First-principles data

crystal & symmetry & system & theory & remark & surface energy σ [J/m2] \\
\hline
AlMo$_{3}$ & #71 & (010) slab, 4.4 Å thick film & DFT (LDA) & doubtful: it includes the strain energy of another functional's geometry & 2.70 \\